Calculated properties

MACE-MPA-0 (machine-learned potential) predicts that AlGaPSb in Pm, No. 6 has a minimum optical phonon frequency ω_min at the Γ point (imaginary modes negative) of 58.18 cm-1. PET-OMAD-S (machine-learned potential) gives ZrWPBr in Pmm2 a minimum optical phonon frequency ω_min at the Γ point (imaginary modes negative) of -36.85 cm-1. MACE-MPA-0 (machine-learned potential) predicts that Bi2O2Se in I4/mmm, No. 139 has a minimum optical phonon frequency ω_min at the Γ point (imaginary modes negative) of 26.73 cm-1. DFT (PBE) gives Ba2SnPbO6 in P4/mmm a minimum optical phonon frequency ω_min at the Γ point (imaginary modes negative) of 67.84 cm-1. PET-OMAD-S+D3(BJ) (machine-learned potential) gives LuTaO4 in P-4m2, No. 115 (under an applied pressure of 10 GPa) a minimum optical phonon frequency ω_min at the Γ point (imaginary modes negative) of 102.2 cm-1. DFT (PBEsol) gives InBAs2 in R3m, No. 160 a minimum optical phonon frequency ω_min at the Γ point (imaginary modes negative) of 54.95 cm-1. PET-MAD-S 1.6 (machine-learned potential) predicts that LaYO3 in P3m1 (+3% biaxial strain in the (0001) plane) has a minimum optical phonon frequency ω_min at the Γ point (imaginary modes negative) of 106.7 cm-1. DFT (PBE) predicts that InGaAlP3 in Cm has a minimum optical phonon frequency ω_min at the Γ point (imaginary modes negative) of 80.37 cm-1, an orientationally averaged electronic relative permittivity ε_r,∞ of 9.921 and a static refractive index n(0) averaged over directions of 3.150. DFT (PBEsol) gives Al2PAs in R3m, No. 160 a minimum optical phonon frequency ω_min at the Γ point (imaginary modes negative) of 85.22 cm-1. DFT (PBEsol) gives HfSiO4 in Cmmm, No. 65 (cell parameters taken from GeSiO4) a minimum optical phonon frequency ω_min at the Γ point (imaginary modes negative) of -175.4 cm-1, an orientationally averaged electronic relative permittivity ε_r,∞ of 4.226 and a static refractive index n(0) averaged over directions of 2.056. In the lab, unstrained HfSiO4 (phase not stated) shows an electronic permittivity of 3.8. r2SCAN meta-GGA gives CdHgSSe in R3m, No. 160 a minimum optical phonon frequency ω_min at the Γ point (imaginary modes negative) of 25.03 cm-1. DFT-LDA predicts that β-Zr2N2S (-3% [1-100] uniaxial strain) has a minimum optical phonon frequency ω_min at the Γ point (imaginary modes negative) of 71.73 cm-1, an orientationally averaged electronic relative permittivity ε_r,∞ of 9.882 and a static refractive index n(0) averaged over directions of 3.144. MACE-MPA-0 (machine-learned potential) predicts that Mg5MnSe2Te4 in Cm, No. 8 has a minimum optical phonon frequency ω_min at the Γ point (imaginary modes negative) of 40.18 cm-1. MACE-MPA-0 (machine-learned potential) gives GdTiO3 in Pm-3m, No. 221 a minimum optical phonon frequency ω_min at the Γ point (imaginary modes negative) of -95.75 cm-1. MEAM (force field) predicts that CsCl-type CuPd (under biaxial strain of -1% in the (001) plane) has a minimum optical phonon frequency ω_min at the Γ point (imaginary modes negative) of 174.1 cm-1. rev-vdW-DF2 gives 1T-PtS2 in P-3m1 (-2.4% biaxial strain in the (0001) plane) a minimum optical phonon frequency ω_min at the Γ point (imaginary modes negative) of 293.8 cm-1.